Calculated properties

[HSE06 hybrid DFT] SrGeN2(0 0 1) surface (space group P2_1/c, no. 14), film 10.5 angstroms in thickness: ionization potential = 3.80 eV